Calculated properties

## Ag1 Au1 Ca1 Sr1 (space group Amm2)
r²SCAN results
field gradient Vzz (Sr): 0.78 ×10²¹ V/m²
field gradient's asymmetry (Sr): 0.45
quadrupole coupling size (Sr): 5.76 MHz
highest NQR line (Sr): 0.944 MHz
field gradient Vzz (Ca): 1.00 ×10²¹ V/m²
field gradient's asymmetry (Ca): 0.16

## Ni(NH3)4(SCN)2 (space group C2/m)
r2SCAN+rVV10 results
field gradient Vzz (Ni): 2.28 ×10²¹ V/m²
field gradient's asymmetry (Ni): 0.04
quadrupole coupling size (Ni): 8.95 MHz
highest NQR line (Ni): 4.48 MHz
field gradient Vzz (C): -2.94 ×10²¹ V/m²
field gradient's asymmetry (C): 0.01

## In2 Mg5 Ti1 (space group Amm2)
r²SCAN results
field gradient Vzz (Ti): -1.01 ×10²¹ V/m²
field gradient's asymmetry (Ti): 0.18
quadrupole coupling size (Ti): 6.03 MHz
highest NQR line (Ti): 1.29 MHz

## Bi1 La4 P1 Te2 (space group P2/m)
r2SCAN+rVV10 results
field gradient Vzz (Bi): 3.59 ×10²¹ V/m²
field gradient's asymmetry (Bi): 0.21
quadrupole coupling size (Bi): 36.6 MHz
highest NQR line (Bi): 6.08 MHz
field gradient Vzz (P): 0.36 ×10²¹ V/m²
field gradient's asymmetry (P): 0.82

## Mo1 Zr5 (space group P4/mmm)
r²SCAN results
field gradient Vzz (Mo): 4.87 ×10²¹ V/m²
field gradient's asymmetry (Mo): 0.00
quadrupole coupling size (Mo): 2.59 MHz
highest NQR line (Mo): 0.778 MHz

## C2H3Cd2N3O5S (space group C2/c)
r2SCAN+rVV10 results
field gradient Vzz (S): 1.54 ×10²¹ V/m²
field gradient's asymmetry (S): 0.96
quadrupole coupling size (S): 2.58 MHz
highest NQR line (S): 1.48 MHz

## Ga2 Mn1 S2 Se2 (space group C2)
r²SCAN results
field gradient Vzz (S): -10.1 ×10²¹ V/m²
field gradient's asymmetry (S): 0.70
quadrupole coupling size (S): 17.0 MHz
highest NQR line (S): 9.16 MHz

## Co2 La5 Sn1 (space group I4/mcm)
r²SCAN results
field gradient Vzz (Co): 2.73 ×10²¹ V/m²
field gradient's asymmetry (Co): 0.15
quadrupole coupling size (Co): 27.7 MHz
highest NQR line (Co): 5.93 MHz
field gradient Vzz (Sn): -4.25 ×10²¹ V/m²
field gradient's asymmetry (Sn): 0.00

## La1 Mg1 Sc1 Sn2 (space group I-4m2)
r²SCAN results
field gradient Vzz (La): -0.55 ×10²¹ V/m²
field gradient's asymmetry (La): 0.00
quadrupole coupling size (La): 2.75 MHz
highest NQR line (La): 0.589 MHz
field gradient Vzz (Sc): -1.49 ×10²¹ V/m²
field gradient's asymmetry (Sc): 0.00

## silver bismuth disulfide (AgBiS2) (space group R-3m)
r²SCAN results
field gradient Vzz (S): -0.33 ×10²¹ V/m²
field gradient's asymmetry (S): 0.00
quadrupole coupling size (S): 0.556 MHz
highest NQR line (S): 0.278 MHz

## Ca1 Mg4 Si2 (space group P42/mnm)
r²SCAN results
field gradient Vzz (Ca): 0.61 ×10²¹ V/m²
field gradient's asymmetry (Ca): 0.21
quadrupole coupling size (Ca): 0.606 MHz
highest NQR line (Ca): 0.129 MHz
field gradient Vzz (Mg): 0.75 ×10²¹ V/m²
field gradient's asymmetry (Mg): 0.92

## Br1 Ce3 S8 Si2 (space group C2/c)
r²SCAN results
field gradient Vzz (Si): -0.89 ×10²¹ V/m²
field gradient's asymmetry (Si): 0.20
field gradient Vzz (Br): -12.9 ×10²¹ V/m²
field gradient's asymmetry (Br): 0.28
quadrupole coupling size (Br): 96.6 MHz
highest NQR line (Br): 48.9 MHz

## La4SbAs2Se (space group P2/m)
r2SCAN+rVV10 results
field gradient Vzz (Sb): 1.26 ×10²¹ V/m²
field gradient's asymmetry (Sb): 0.59
quadrupole coupling size (Sb): 16.5 MHz
highest NQR line (Sb): 4.68 MHz
field gradient Vzz (Se): -1.63 ×10²¹ V/m²
field gradient's asymmetry (Se): 0.15

## Au1 Mg2 Pd5 (space group Pbam)
r²SCAN results
field gradient Vzz (Mg): -0.13 ×10²¹ V/m²
field gradient's asymmetry (Mg): 0.29
quadrupole coupling size (Mg): 0.647 MHz
highest NQR line (Mg): 0.191 MHz

## Ag2 Br8 Mo1 Rb1 (space group P-1)
r2SCAN+U+rVV10 results
field gradient Vzz (Rb): 3.41 ×10²¹ V/m²
field gradient's asymmetry (Rb): 0.96
quadrupole coupling size (Rb): 11.0 MHz
highest NQR line (Rb): 6.29 MHz
field gradient Vzz (Ag): 5.72 ×10²¹ V/m²
field gradient's asymmetry (Ag): 0.33

## L12 ScPt3
r²SCAN results
field gradient Vzz (Sc): 0.00 ×10²¹ V/m²

## Y4RhCu2Zn (space group R-3m)
r²SCAN results
field gradient Vzz (Rh): 1.40 ×10²¹ V/m²
field gradient's asymmetry (Rh): 0.00
field gradient Vzz (Cu): 0.18 ×10²¹ V/m²
field gradient's asymmetry (Cu): 0.00
quadrupole coupling size (Cu): 0.959 MHz
highest NQR line (Cu): 0.479 MHz

## Ir1 Sb1 Yb1 (space group Pnma)
r²SCAN results
field gradient Vzz (Sb): 10.8 ×10²¹ V/m²
field gradient's asymmetry (Sb): 0.06
quadrupole coupling size (Sb): 142 MHz
highest NQR line (Sb): 42.5 MHz

## Li2HgGa2Br6 (space group P-1)
r2SCAN+rVV10 results
field gradient Vzz (Li): 0.06 ×10²¹ V/m²
field gradient's asymmetry (Li): 0.69
quadrupole coupling size (Li): 0.058 MHz
highest NQR line (Li): 0.031 MHz
field gradient Vzz (Ga): -9.90 ×10²¹ V/m²
field gradient's asymmetry (Ga): 0.45

## K1 P1 Pt1 S4 (space group I4/mcm)
r2SCAN+rVV10 results
field gradient Vzz (S): 16.0 ×10²¹ V/m²
field gradient's asymmetry (S): 0.89
quadrupole coupling size (S): 26.9 MHz
highest NQR line (S): 15.1 MHz

## Al1 Y1 Zn1 (space group C2/m)
r²SCAN results
field gradient Vzz (Y): -3.66 ×10²¹ V/m²
field gradient's asymmetry (Y): 0.57
field gradient Vzz (Zn): 3.52 ×10²¹ V/m²
field gradient's asymmetry (Zn): 0.04
quadrupole coupling size (Zn): 10.4 MHz
highest NQR line (Zn): 3.11 MHz

## Y2NS (space group R3m)
r²SCAN results
field gradient Vzz (N): -0.09 ×10²¹ V/m²
field gradient's asymmetry (N): 0.00
quadrupole coupling size (N): 0.047 MHz
highest NQR line (N): 0.035 MHz
field gradient Vzz (S): 2.02 ×10²¹ V/m²
field gradient's asymmetry (S): 0.00

## N1 Ta2 Zr1 (space group P4/nmm)
r²SCAN results
field gradient Vzz (Zr): -7.30 ×10²¹ V/m²
field gradient's asymmetry (Zr): 0.00
quadrupole coupling size (Zr): 31.1 MHz
highest NQR line (Zr): 9.32 MHz
field gradient Vzz (N): -2.20 ×10²¹ V/m²
field gradient's asymmetry (N): 0.00

## Y2Sc3Pt2 (space group C2/m)
r²SCAN results
field gradient Vzz (Y): 4.95 ×10²¹ V/m²
field gradient's asymmetry (Y): 0.46